DFT results

Compound, Symmetry, Case, Functional, Remark, Result
beta-Si3N4, -, "antimony substitutional on nitrogen, N site with Si coordination number 3 and average bond distance 1.74 Å, supercell moment 1 μB for charge -1, 0 μB for charge -2, metastable atomic arrangement for charge -2", HISS, it has rearranged away from the named sites; one charge is never the lowest (negative U); such values missed their lab check, "relaxation energy (charge -1, from the geometry of charge -2) 1.75 eV; Huang Rhys factor (charge -1, from the geometry of charge -2) 31; effective phonon energy (charge -1, along the -1/-2 configuration coordinate) 53 meV; relaxation energy (charge -2, from the geometry of charge -1) 1.53 eV; Huang Rhys factor (charge -2, from the geometry of charge -1) 23; effective phonon energy (charge -2, along the -1/-2 configuration coordinate) 61 meV"
monoclinic HfO2, #14, "interstitial cobalt, total magnetic moment 2 μB for q = +3 and 1 μB for q = +2", DD-r2SCAN, such values missed their lab check, "relaxation energy (charge +3, from the geometry of charge +2) 0.91 eV; Huang Rhys factor (charge +3, from the geometry of charge +2) 20; effective phonon energy (charge +3, along the +3/+2 configuration coordinate) 38 meV; relaxation energy (charge +2, from the geometry of charge +3) 0.93 eV; Huang Rhys factor (charge +2, from the geometry of charge +3) 20; effective phonon energy (charge +2, along the +3/+2 configuration coordinate) 38 meV"